Simulation summary

TASK gives an O vacancy with added H near the interface of amorphous Al2O3 on amorphous InGaZnO4 (0.4 Å into the amorphous Al2O3 from interface 2) (remark: one site in one model; one charge is only metastable; the passivant doesn't stay bonded at the defect; includes a wider rearrangement of the stack; an unsure charge correction; the same calculation in HSE06 missed its lab check) a Fermi level above the amorphous InGaZnO4 VBM at which charge states +3 and +2 have equal formation energy of 3.89 eV.
TASK gives extra H atom at an interstitial site near the amorphous HfO2/amorphous InGaZnO4 interface (5.4 Å into the amorphous InGaZnO4 from interface 2, bonded to 1 O at charge +1, bonded to 1 O at charge -1) (remark: one site in one model; a metastable level in HSE06; the H stays a proton, with its electrons on the stack's own atoms; the same calculation in HSE06 missed its lab check) a Fermi level above the amorphous InGaZnO4 VBM at which charge states 0 and -1 have equal formation energy of 1.40 eV.